Calculated properties

reaction Ni(PF3)* → Ni* + PF3* on Ni-terminated δ-Ni2Si(100) (axes b < a < c) precovered with 15.3 Si per nm², in-plane cell area 1.05 nm² by rev-vdW-DF2 → Ni-P separation at the saddle point for the dissociating bond 2.75 angstrom, abs(ν_imag) at the TS, rigid slab 96 cm^-1, q_ads(TS), net Bader charge -0.29 e, E_ZPE(TS) − E_ZPE(IS) -0.05 eV